Calculations on cubic BN (F-43m) doped with C on 3.12% of the N sites (2.7×10²¹ cm⁻³) (ordered neutral dopants, r2SCAN lattice parameters of the pristine host, site symmetry -43m, spin-orbit coupling neglected) with LAK on r²SCAN geometries (remark: not checked against measurements; another form is close in energy, and other methods may prefer it) yield a change in VBM energy due to doping, with the host atom cores as reference of 0.368 eV, a fraction of spectral weight preserved at the valence band edge of 85 %, an atom-projected weight of C at the valence band edge E_V of 11 %, a change in CBM energy due to doping, with the host atom cores as reference of 0.114 eV, a spectral weight retained by the conduction band edge of 99 % and a proportion of the CBM wavefunction residing on C of 0.8 %.

With HSE06 on r²SCAN geometries, we obtain for bulk ZnSe (F-43m) in which 3.12% of the selenium sites are occupied by phosphorus (impurity density 6.9×10²⁰ cm⁻³) (neutral dopants on a regular lattice, r2SCAN cell of the dopant-free crystal, SOC off) (remark: not checked against measurements) a change in VBM energy due to doping, with the host atom cores as reference of 0.154 eV, a fraction of spectral weight preserved at the valence band edge of 90 %, an atom-projected weight of P at the valence band edge E_V of 9.3 %, a change in CBM energy due to doping, with the host atom cores as reference of 0.078 eV, a spectral weight retained by the conduction band edge of 99 % and a proportion of the CBM wavefunction residing on P of 1.5 %.

Calculations on Ge-doped BP (F-43m, 6.25% of P sites substituted, 2.7×10²¹ cm⁻³) (neutral dopants on a regular lattice, r2SCAN cell of the dopant-free crystal, SOC off) with HSE06 on r²SCAN geometries (remark: not checked against measurements) yield a change in VBM energy due to doping, with the host atom cores as reference of 0.419 eV, a fraction of spectral weight preserved at the valence band edge of 89 %, an atom-projected weight of Ge at the valence band edge E_V of 8.5 %, a change in CBM energy due to doping, with the host atom cores as reference of 0.153 eV, a spectral weight retained by the conduction band edge of 98 % and a proportion of the CBM wavefunction residing on Ge of 2.7 %.

With DFT-r2SCAN, we obtain for MgZnO2 (Pmc21) with W on 6.25% of the Mg sites (1.3×10²¹ cm⁻³) (ordered alloy, periodic array of neutral dopants, at the undoped r2SCAN lattice, site symmetry m, no spin-orbit coupling) (remark: not checked against measurements; another form is close in energy, and other methods may prefer it) a change in VBM energy due to doping, with the host atom cores as reference of -0.038 eV, a fraction of spectral weight preserved at the valence band edge of 86 %, an atom-projected weight of W at the valence band edge E_V of 0.2 % and a VB edge exchange splitting (minority spin minus majority spin) of 0.005 eV.

Calculations on rutile GeO2 (P42/mnm) doped with Cl on 1.04% of the O sites (7.5×10²⁰ cm⁻³) (neutral dopants on a regular lattice, r2SCAN cell of the dopant-free crystal, SOC off) with DFT-r2SCAN (remark: not checked against measurements) yield a change in VBM energy due to doping, with the host atom cores as reference of -0.015 eV, a fraction of spectral weight preserved at the valence band edge of 98 %, an atom-projected weight of Cl at the valence band edge E_V of 0.7 %, a change in CBM energy due to doping, with the host atom cores as reference of -0.022 eV, a spectral weight retained by the conduction band edge of 99 % and a proportion of the CBM wavefunction residing on Cl of 0.7 %.

With TASK on r²SCAN geometries, we obtain for Pmc21 MgZnO2 doped with 1.3×10^21 cm^-3 Ce on Mg sites (6.25% substitution) (ordered alloy, neutral dopants in a periodic supercell, undoped r2SCAN lattice parameters, without SOC) (remark: not checked against measurements) a change in VBM energy due to doping, with the host atom cores as reference of -0.047 eV, a fraction of spectral weight preserved at the valence band edge of 93 %, an atom-projected weight of Ce at the valence band edge E_V of 0.1 %, a VB edge exchange splitting (minority spin minus majority spin) of 0.000 eV, a change in CBM energy due to doping, with the host atom cores as reference of -0.105 eV and a spectral weight retained by the conduction band edge of 91 %.

Calculations on Zn2SnO4 (P4122) with Si replacing 12.5% of the Sn atoms, i.e. 1.5×10²¹ Si atoms per cm³ (neutral dopants on a regular lattice, r2SCAN cell of the dopant-free crystal, SOC off) with HSE06 on r²SCAN geometries (remark: not checked against measurements) yield a change in VBM energy due to doping, with the host atom cores as reference of 0.046 eV, a fraction of spectral weight preserved at the valence band edge of 95 %, an atom-projected weight of Si at the valence band edge E_V of 0.0 %, a change in CBM energy due to doping, with the host atom cores as reference of 0.034 eV, a spectral weight retained by the conduction band edge of 99 % and a proportion of the CBM wavefunction residing on Si of 1.3 %.

Calculations on bulk InAs (F-43m) in which 3.12% of the arsenic sites are occupied by nitrogen (impurity density 5.6×10²⁰ cm⁻³) (periodically repeated neutral impurity, at the pure host's r2SCAN+rVV10 lattice constants, SOC not included) with DFT-r2SCAN (remark: not checked against measurements; the doped cell's gap is inverted; the doped cell is a semimetal) yield a change in VBM energy due to doping, with the host atom cores as reference of -0.029 eV, a fraction of spectral weight preserved at the valence band edge of 95 %, an atom-projected weight of N at the valence band edge E_V of 1.4 %, a change in CBM energy due to doping, with the host atom cores as reference of -0.304 eV, a spectral weight retained by the conduction band edge of 84 % and a proportion of the CBM wavefunction residing on N of 2.7 %.

With DFT-r2SCAN, we obtain for Mg-substituted GaAlAs2 (P-4m2, 3.12% of Al atoms replaced, dopant density 3.4×10²⁰ cm⁻³) (ordered alloy, neutral dopants in a periodic supercell, undoped r2SCAN lattice parameters, without SOC) (remark: not checked against measurements) a change in VBM energy due to doping, with the host atom cores as reference of 0.049 eV, a fraction of spectral weight preserved at the valence band edge of 94 %, an atom-projected weight of Mg at the valence band edge E_V of 0.4 %, a change in CBM energy due to doping, with the host atom cores as reference of 0.020 eV, a spectral weight retained by the conduction band edge of 99 % and a proportion of the CBM wavefunction residing on Mg of 0.0 %.

With DFT-r2SCAN, we obtain for Ti-doped Si (Fd-3m, 7.7×10²⁰ cm⁻³, 1.56 at.% substitutional Ti) (neutral dopants on a regular lattice, r2SCAN cell of the dopant-free crystal, SOC off) (remark: not checked against measurements) a change in VBM energy due to doping, with the host atom cores as reference of -0.102 eV, a fraction of spectral weight preserved at the valence band edge of 90 %, an atom-projected weight of Ti at the valence band edge E_V of 13 %, a change in CBM energy due to doping, with the host atom cores as reference of -0.120 eV, a spectral weight retained by the conduction band edge of 60 % and a proportion of the CBM wavefunction residing on Ti of 49 %.

Calculations on Si-substituted GaAlAs2 (P-4m2, 3.12% of As atoms replaced, dopant density 6.8×10²⁰ cm⁻³) (ordered alloy, neutral dopants in a periodic supercell, undoped r2SCAN lattice parameters, without SOC) with DFT-r2SCAN (remark: not checked against measurements) yield a change in VBM energy due to doping, with the host atom cores as reference of 0.119 eV, a fraction of spectral weight preserved at the valence band edge of 94 %, an atom-projected weight of Si at the valence band edge E_V of 5.2 %, a change in CBM energy due to doping, with the host atom cores as reference of 0.057 eV, a spectral weight retained by the conduction band edge of 98 % and a proportion of the CBM wavefunction residing on Si of 0.4 %.

With LAK on r²SCAN geometries, we obtain for bulk GaP (F-43m) in which 1.56% of the gallium sites are occupied by tin (impurity density 3.9×10²⁰ cm⁻³) (neutral dopants on a regular lattice, r2SCAN cell of the dopant-free crystal, SOC off) (remark: not checked against measurements) a change in VBM energy due to doping, with the host atom cores as reference of -0.019 eV, a fraction of spectral weight preserved at the valence band edge of 100 %, an atom-projected weight of Sn at the valence band edge E_V of 0.3 %, a change in CBM energy due to doping, with the host atom cores as reference of -0.047 eV, a spectral weight retained by the conduction band edge of 95 % and a proportion of the CBM wavefunction residing on Sn of 5.2 %.